At the DFT (PBEsol) level, the (100) facet of Sc4Ru3Fe (space group I4/mmm, No. 139) (11.2 Å thick film) shows a net magnetization of 0.3 Bohr magnetons per atom.
According to MACE-MPA-0 (machine-learned potential), the (10-10) facet of MnNi3Zn2 (space group P-3m1, No. 164) (3.5 Å thick film) has a surface energy γ of 1.7 J m-2.
At the DFT (PBEsol) level, a neutral S vacancy (VS) in Hf2SSe3 (space group P3m1, No. 156) (calculated in a cell of 24 atoms) (remark: doubtful: the moment doesn't fit the electron count, so bands are partly filled on this k-mesh) shows a total spin moment per cell of 1.707 Bohr magnetons and a maximum local spin moment of 0.509 Bohr magnetons.
According to HISS, the (010) facet of arsenopyrite-type FeAsSe (8.7 Å thick film) (remark: doubtful: it includes the strain energy of another functional's geometry) has a surface energy γ of 1.1 J m-2.
According to BEEF-vdW, the (001) facet of Rh4InSe8 (space group F-43m, No. 216) (5.3 Å thick film) (remark: doubtful: it includes the strain energy of another functional's geometry) has a surface energy γ of 0.4 J m-2.
According to DFT (r2SCAN), NbVFe2 (space group P4/mmm) (remark: doubtful) has an electronic DOS in a window of about ±0.4 eV centered on the Fermi energy of 0.818 states/eV per atom, a spin polarization around the Fermi energy of 17.07 % and a maximum local spin moment of 2.296 Bohr magnetons.
At the DFT (PBEsol) level, MgNiSi3 (space group C2/m) shows a lattice constant a of 3.743 Å, a b lattice parameter of 21.26 Å and a c of 3.811 Å.
At the DFT-LDA level, a neutral Al-on-In antisite (site 4 of 4) in In4AlPAs4 (space group Cm) (30-atom cell) shows a calculated HOMO-LUMO energy gap ΔE_HL of 0.074 eV.
According to DFT (r2SCAN), Ti2W2N3 (space group I4/mmm, No. 139) has an electronic DOS in a window of about ±0.4 eV centered on the Fermi energy of 0.347 states/eV per atom.
At the hybrid DFT (HSE06) level, MgCd3TeSe3 (space group P1, No. 1) shows a lattice constant a of 4.394 Å, a b lattice parameter of 7.603 Å, a c of 8.400 Å, a theoretical density of 5.043 g cm⁻³, a nearest-neighbor distance averaged over all atoms of 2.652 Å and an avg. distance from Te to its 4 NNs of 2.786 Å.
According to MS-PBEl, a Sb atom occupying a Cd lattice site (SbCd) (site 2 of 6) in Cd3ZnS3Te (space group P1, No. 1) (1 in every 12 substituted) (remark: doubtful: it includes the strain energy of another functional's geometry) has a substitution energy E_sub of 2.2 eV.
According to BLYP, a Mg atom occupying a Co lattice site (MgCo) in Ca3ScCoO6 (space group R-3c, No. 167) (1 in every 4 substituted) has a total spin moment per cell of 1 Bohr magnetons and a maximum local spin moment of 0.336 Bohr magnetons.
According to HSEsol, a neutral Mo vacancy (VMo) in MoPd2 (space group I4/mmm, No. 139) (calculated in a cell of 27 atoms) has an electronic DOS in a window of about ±0.4 eV centered on the Fermi energy of 0.585 states/eV per atom.
At the DFT (PBEsol) level, HfNb5B4 (space group P4/m, No. 83) shows a formation energy of -0.7 eV atom⁻¹.
At the hybrid DFT (HSE06) level, a P atom occupying a Sn lattice site (PSn) (site 1 of 2) in CsRbMgSn (space group Amm2, No. 38) (1 in every 8 substituted) (remark: doubtful: it includes the strain energy of another functional's geometry) shows a substitution energy E_sub of -0.4 eV.
According to hybrid DFT (HSE06), the (110) surface of CaMgAu2 (space group P4/mmm) (7.2 Å film) has a calculated energy gap of 0.0 eV.